Calculated properties

Q: What does r2SCAN+rVV10//rev-vdW-DF2 give for the reaction cyclo[CH(SiCl)CHCHCHCH]* → cyclo[CH(Si)CHCHCHCH]* + Cl* on Co/Si-terminated CoSi2(110) (remark: the same calculation in rev-vdW-DF2 missed its lab check)?
A: The E_TS − E_IS, with the adsorbed reactant as initial state is 0.76 eV.

Q: What does RPBE ΔSCF on r2SCAN+rVV10 geometries give for a C atom (bonded to 3 H and P; one of 3 alike) of gaseous trimethylphosphine (PMe3) (isolated molecule)?
A: The carbon 1s ionisation energy referred to the vacuum level and calibrated against one measured line is 290.25 eV and the E_B(C 1s) − E_B(C 1s of C bonded to 4 H in gas-phase CH₄) is -0.59 eV.